First-principles data

| Crystal | Case | Functional | Remark | Result |
|---|---|---|---|---|
| bare Cu(111) | reaction [C4H10O3P]* + MoO2Cl2 → Cl* + [C4H10O3P]MoO2Cl* at a full inhibitor layer of butylphosphonic acid (bound by BuPO3H2 → PC4H10O3* + ½ H2; 5.4 per nm²), 1.48 nm² cell, gas at 10 Pa | transition-state theory on r2SCAN+rVV10 | not checked against measurements; a chelated product may be lower; a higher saddle may lie on the way; from a constrained structure, not a true saddle; the product can fall back, so it assumes a further step that takes 1 s; the top may be a constrained point on the way into the layer; with estimated vibrations | log10 of the net rate per site in s⁻¹, ignoring competing reactions (250 °C) -10.2; log10 of the net rate per site in s⁻¹, ignoring competing reactions (400 °C) -10.8; log10 of the net rate per site in s⁻¹, ignoring competing reactions (550 °C) -11.2 |
| bare (0001) face of ruthenium | reaction Hf(NO3)4 → HfN4O11* + O* (in which further bonds part too), 1.01 nm² slab cell, gas phase at 10 Pa | transition-state theory on optB88-vdW//r2SCAN+rVV10 | r2SCAN+rVV10 missed its lab check on sticking probabilities; an upper limit; no saddle was found; other bonds change too | log10 of the net rate per site in s⁻¹, ignoring competing reactions (150 °C) 4.1; log10 of the net rate per site in s⁻¹, ignoring competing reactions (250 °C) 4.0; log10 of the net rate per site in s⁻¹, ignoring competing reactions (350 °C) 4.0; log10 of the net rate per site in s⁻¹, ignoring competing reactions (450 °C) 4.0 |
| amorphous SiO2 with 4.1 OH/nm² | reaction OH* + Hhfac → hfac* + H2O (Hhfac = hexafluoroacetylacetone (enol)), 1.45 nm² slab cell, gas phase at 10 Pa | transition-state theory on HSE06-D3(BJ)//r2SCAN+rVV10 | r2SCAN+rVV10 missed its lab check on sticking probabilities; one patch of a glass that a learned potential made; the slab has a lower form | log10 of the net rate per site in s⁻¹, ignoring competing reactions (150 °C) -8.7; log10 of the net rate per site in s⁻¹, ignoring competing reactions (250 °C) -7.8; log10 of the net rate per site in s⁻¹, ignoring competing reactions (350 °C) -7.1; log10 of the net rate per site in s⁻¹, ignoring competing reactions (450 °C) -6.6 |
| bare (110) face of tungsten | reaction Hf(NO3)4 → HfN4O12* (with its ring open) at a full inhibitor layer of butanethiol (bound by BuSH → C4H9* + S* + ½ H2; 2.7 per nm²), less one molecule per cell,, 1.48 nm² slab cell, gas phase at 10 Pa | transition-state theory on optB88-vdW//r2SCAN+rVV10 | not checked against measurements; a higher saddle may lie on the way; an upper limit; with estimated vibrations | log10 of the net rate per site in s⁻¹, ignoring competing reactions (150 °C) 4.1; log10 of the net rate per site in s⁻¹, ignoring competing reactions (250 °C) 4.0; log10 of the net rate per site in s⁻¹, ignoring competing reactions (350 °C) 4.0 |
| pristine (100) surface of TiN | reaction [C2H3O2]* + WF6 → F* + [C2H3O2]WF5* at a full inhibitor layer of acetic acid (bound by AcOH → C2H3O2* + ½ H2; 5.6 per nm²), less one molecule per cell,, 1.78 nm² slab cell, gas phase at 10 Pa | transition-state theory on optB88-vdW//r2SCAN+rVV10 | not checked against measurements; from a constrained structure, not a true saddle; other bonds change too; the product can fall back, so it assumes a further step that takes 1 s; with estimated vibrations | log10 of the net rate per site in s⁻¹, ignoring competing reactions (250 °C) -14.0; log10 of the net rate per site in s⁻¹, ignoring competing reactions (400 °C) -10.9; log10 of the net rate per site in s⁻¹, ignoring competing reactions (550 °C) -9.4 |
| amorphous Si3N4 surface with 4.3 NH2 nm⁻² and 4.3 NH nm⁻² | reaction [C4H10N]H* + HfCp(NMe2)3 → [C4H10N]Hf(C5H5)(NMe2)2* + HNMe2 (HfCp(NMe2)3 = (cyclopentadienyl)tris(dimethylamido)hafnium) at a full inhibitor layer of butylamine (bound by BuNH2 → C4H11N*; 1.7 per nm²), less one molecule per cell,, 1.16 nm² slab cell, gas phase at 10 Pa | transition-state theory on HSE06-D3(BJ)//r2SCAN+rVV10 | not checked against measurements; its edge-sharing tetrahedra may be unusually reactive; one patch of a glass that a learned potential made; the slab has a lower form; with estimated vibrations | log10 of the net rate per site in s⁻¹, ignoring competing reactions (150 °C) 2.6; log10 of the net rate per site in s⁻¹, ignoring competing reactions (250 °C) 1.5; log10 of the net rate per site in s⁻¹, ignoring competing reactions (350 °C) 0.7 |
| model native oxide of Mo: a-MoO3, 4.1 OH nm⁻² | reaction O-H* + MoO2Cl2 → O-MoO2Cl* + HCl at a full inhibitor layer of butanethiol (bound by BuSH + OH* → C4H9S* + H2O; 4.1 per nm²), less one molecule per cell,, 1.46 nm² slab cell, gas phase at 10 Pa | transition-state theory on HSE06-D3(BJ)//r2SCAN+rVV10 | not checked against measurements; one patch of a glass that a learned potential made; with estimated vibrations | log10 of the net rate per site in s⁻¹, ignoring competing reactions (250 °C) 0.3; log10 of the net rate per site in s⁻¹, ignoring competing reactions (400 °C) 0.2; log10 of the net rate per site in s⁻¹, ignoring competing reactions (550 °C) 0.2 |
| amorphous HfO2 with 6.7 OH/nm² | reaction [C4H10O3P]H* + HfCp(NMe2)3 → [C4H10O3P]Hf(C5H5)(NMe2)2* + HNMe2 (HfCp(NMe2)3 = (cyclopentadienyl)tris(dimethylamido)hafnium) at a full inhibitor layer of butylphosphonic acid (bound by BuPO3H2 + OH* → PC4H10O3* + H2O; 3.3 per nm²), 1.19 nm² slab cell, gas phase at 10 Pa | transition-state theory on ωB97M-V//r2SCAN+rVV10 | not checked against measurements; from a constrained structure, not a true saddle; one patch of a glass that a learned potential made; the top may be a constrained point on the way into the layer; with estimated vibrations | log10 of the net rate per site in s⁻¹, ignoring competing reactions (150 °C) 2.4; log10 of the net rate per site in s⁻¹, ignoring competing reactions (250 °C) 0.6; log10 of the net rate per site in s⁻¹, ignoring competing reactions (350 °C) -0.7 |
| disordered RuO2 layer on Ru(0001), with 3.8 OH per nm² (a model of ruthenium's native oxide) | reaction SiMe3(NMe2) → SiC5H15N(H)* (in which the surface's O-H bond parts, with what it took from the surface in brackets; SiMe3(NMe2) = (dimethylamino)trimethylsilane), 1.57 nm² cell, gas at 10 Pa | transition-state theory on r2SCAN+rVV10 | this method missed its lab check on sticking probabilities; includes a change of the surface's moments; includes a rearrangement of the surface; no saddle was found; one patch of a glass that a learned potential made; the product can fall back, so it assumes a further step that takes 1 s | log10 of the net rate per site in s⁻¹, ignoring competing reactions (150 °C) 0.5; log10 of the net rate per site in s⁻¹, ignoring competing reactions (250 °C) -0.7; log10 of the net rate per site in s⁻¹, ignoring competing reactions (350 °C) -2.8; log10 of the net rate per site in s⁻¹, ignoring competing reactions (450 °C) -4.3 |
| amorphous Al2O3 with 7.2 OH/nm² | reaction [C5H7O2]* + Mo(CO)6 → [C5H7O2]Mo(CO)5* + CO at a full inhibitor layer of acetylacetone (enol) (bound by Hacac + OH* → C5H7O2* + H2O; 3.6 per nm²), 1.11 nm² slab cell, gas phase at 10 Pa | transition-state theory on rev-vdW-DF2//r2SCAN+rVV10 | not checked against measurements; one patch of a glass that a learned potential made; the slab has a lower form; with estimated vibrations | log10 of the net rate per site in s⁻¹, ignoring competing reactions (150 °C) -10.7; log10 of the net rate per site in s⁻¹, ignoring competing reactions (250 °C) -8.6; log10 of the net rate per site in s⁻¹, ignoring competing reactions (350 °C) -7.2 |
| amorphous TiO2 with 4.1 OH per nm² | reaction O-H* + hexyne → O-(hexyne·H)* (hexyne = 3-hexyne), 1.46 nm² cell, gas at 10 Pa | transition-state theory on HSE06-D3(BJ)//r2SCAN+rVV10 | r2SCAN+rVV10 missed its lab check on sticking probabilities; one patch of a glass that a learned potential made; the product can fall back, so it assumes a further step that takes 1 s; the saddle may be that of another motion | log10 of the net rate per site in s⁻¹, ignoring competing reactions (150 °C) -2.5; log10 of the net rate per site in s⁻¹, ignoring competing reactions (250 °C) -2.4; log10 of the net rate per site in s⁻¹, ignoring competing reactions (350 °C) -4.2; log10 of the net rate per site in s⁻¹, ignoring competing reactions (450 °C) -5.7 |
| hydroxylated m-ZrO2(-111) surface (4.5 bridging OH/nm²) | reaction O-[C4H12NSi]* + MoO2Cl2 → O-MoOCl2(O[C4H12NSi])* at a full inhibitor layer of bis(dimethylamino)dimethylsilane (bound by SiMe2(NMe2)2 + H* → SiC4H12N* + C2H7N; 2.3 per nm²), less one molecule per cell,, 1.33 nm² slab cell, gas phase at 10 Pa | transition-state theory on HSE06-D3(BJ)//r2SCAN+rVV10 | not checked against measurements; other bonds change too; the product can fall back, so it assumes a further step that takes 1 s; with estimated vibrations | log10 of the net rate per site in s⁻¹, ignoring competing reactions (250 °C) -21.8; log10 of the net rate per site in s⁻¹, ignoring competing reactions (400 °C) -15.8; log10 of the net rate per site in s⁻¹, ignoring competing reactions (550 °C) -12.9 |
| Si0.5Ge0.5(100)-(2×1), with one H on each dimer atom | reaction Ge-H* + SiH3Me → Ge-SiH2Me* + H2 (SiH3Me = methylsilane), 1.22 nm² cell, gas at 10 Pa | transition-state theory on r2SCAN+rVV10 | this method missed its lab check on sticking probabilities; one random arrangement of the alloy | log10 of the net rate per site in s⁻¹, ignoring competing reactions (150 °C) -19.6; log10 of the net rate per site in s⁻¹, ignoring competing reactions (250 °C) -15.5; log10 of the net rate per site in s⁻¹, ignoring competing reactions (350 °C) -12.7; log10 of the net rate per site in s⁻¹, ignoring competing reactions (450 °C) -10.7 |
| Cu2O(100) surface bearing 5.6 bridging OH groups per nm², representing the native oxide of copper | reaction O-H* + Ru(tmm)(CO)3 → O-Ru(CO)3(tmm·H)* (Ru(tmm)(CO)3 = tricarbonyl(trimethylenemethane)ruthenium) at a full inhibitor layer of bis(dimethylamino)dimethylsilane (bound by SiMe2(NMe2)2 + H* → SiC4H12N* + C2H7N; 1.4 per nm²), 1.43 nm² slab cell, gas phase at 10 Pa | transition-state theory on optB88-vdW//r2SCAN+rVV10 | not checked against measurements; the product can fall back, so it assumes a further step that takes 1 s; with estimated vibrations | log10 of the net rate per site in s⁻¹, ignoring competing reactions (150 °C) -15.6; log10 of the net rate per site in s⁻¹, ignoring competing reactions (250 °C) -15.3; log10 of the net rate per site in s⁻¹, ignoring competing reactions (350 °C) -15.0 |
| bare Co(0001) | reaction [C5H7O2]* + HfCl4 → Cl* + [C5H7O2]HfCl3* at a full inhibitor layer of acetylacetone (enol) (bound by Hacac → C5H7O2* + ½ H2; 2.7 per nm²), less one molecule per cell,, 1.47 nm² cell, gas at 10 Pa | transition-state theory on optB88-vdW//r2SCAN+rVV10 | not checked against measurements; a higher saddle may lie on the way; from a constrained structure, not a true saddle; the product can fall back, so it assumes a further step that takes 1 s; with estimated vibrations | log10 of the net rate per site in s⁻¹, ignoring competing reactions (150 °C) 0.7; log10 of the net rate per site in s⁻¹, ignoring competing reactions (250 °C) 0.8; log10 of the net rate per site in s⁻¹, ignoring competing reactions (350 °C) 0.9 |
| amorphous Si2N2O (1.7 NH2/nm², 3.4 OH/nm², 3.4 NH/nm²) | reaction O-H* + HfCl4 → O-HfCl3* + HCl at a full inhibitor layer of (dimethylamino)trimethylsilane (bound by SiMe3(NMe2) + H* → SiC3H9* + C2H7N; 2.5 per nm²), less one molecule per cell,, 1.18 nm² slab cell, gas phase at 10 Pa | transition-state theory on optB88-vdW//r2SCAN+rVV10 | not checked against measurements; its edge-sharing tetrahedra may be unusually reactive; no saddle was found; one patch of a glass that a learned potential made; the products lie above the transition state; the slab has a lower form; with estimated vibrations | log10 of the net rate per site in s⁻¹, ignoring competing reactions (150 °C) 4.0; log10 of the net rate per site in s⁻¹, ignoring competing reactions (250 °C) 3.5; log10 of the net rate per site in s⁻¹, ignoring competing reactions (350 °C) 2.8 |
| clean C54-TiSi2(001) | reaction [C5H7O2]* + Ru(tmm)(CO)3 → [C5H7O2]Ru(tmm)(CO)2* + CO (Ru(tmm)(CO)3 = tricarbonyl(trimethylenemethane)ruthenium) at a full inhibitor layer of acetylacetone (enol) (bound by Hacac → C5H7O2* + H*; 2.6 per nm²), less one molecule per cell,, 1.57 nm² slab cell, gas phase at 10 Pa | transition-state theory on r2SCAN+rVV10 | not checked against measurements; an upper limit; assumes that the by-product leaves freely; from a constrained structure, not a true saddle; the final products' energy is unknown; the slab has a lower form; the top may be a constrained point on the way into the layer; with estimated vibrations | log10 of the net rate per site in s⁻¹, ignoring competing reactions (150 °C) -9.1; log10 of the net rate per site in s⁻¹, ignoring competing reactions (250 °C) -5.1; log10 of the net rate per site in s⁻¹, ignoring competing reactions (350 °C) -4.2 |
| bare CoSi2(111), ending in a Si-Co-Si trilayer | reaction SiMe3(NMe2) → SiMe3* + NMe2* (SiMe3(NMe2) = (dimethylamino)trimethylsilane), 1.10 nm² cell, gas at 10 Pa | transition-state theory on rev-vdW-DF2//r2SCAN+rVV10 | this method missed its lab check on sticking probabilities; the product can fall back, so it assumes a further step that takes 1 s; with estimated vibrations | log10 of the net rate per site in s⁻¹, ignoring competing reactions (150 °C) -7.1; log10 of the net rate per site in s⁻¹, ignoring competing reactions (250 °C) -8.5; log10 of the net rate per site in s⁻¹, ignoring competing reactions (350 °C) -9.3; log10 of the net rate per site in s⁻¹, ignoring competing reactions (450 °C) -10.0 |
| bare Mo(110) | reaction Mo(NMe2)4 → C8H23MoN4* + H* (by C-H scission; Mo(NMe2)4 = tetrakis(dimethylamido)molybdenum) at a full inhibitor layer of aniline (bound by aniline → C6H6N* + ½ H2; 2.6 per nm²), less one molecule per cell,, 1.54 nm² cell, gas at 10 Pa | transition-state theory on optB88-vdW//r2SCAN+rVV10 | not checked against measurements; assumes that the H is carried off; its electronic state is in doubt; with estimated vibrations | log10 of the net rate per site in s⁻¹, ignoring competing reactions (150 °C) 0.2; log10 of the net rate per site in s⁻¹, ignoring competing reactions (250 °C) -0.9; log10 of the net rate per site in s⁻¹, ignoring competing reactions (350 °C) -1.6 |
| amorphous Ta2O5 with 4.7 OH/nm² | reaction O-[C3H9Si]* + Hf(NMe2)4 → O-Hf(NMe2)3* + [C3H9Si]NMe2 (Hf(NMe2)4 = tetrakis(dimethylamido)hafnium) at a full inhibitor layer of (dimethylamino)trimethylsilane (bound by SiMe3(NMe2) + H* → SiC3H9* + C2H7N; 3.9 per nm²), 1.27 nm² slab cell, gas phase at 10 Pa | transition-state theory on optB88-vdW//r2SCAN+rVV10 | not checked against measurements; from a constrained structure, not a true saddle; one patch of a glass that a learned potential made; the final products' energy is unknown; the slab has a lower form; with estimated vibrations | log10 of the net rate per site in s⁻¹, ignoring competing reactions (150 °C) -37.4; log10 of the net rate per site in s⁻¹, ignoring competing reactions (250 °C) -31.6; log10 of the net rate per site in s⁻¹, ignoring competing reactions (350 °C) -27.6 |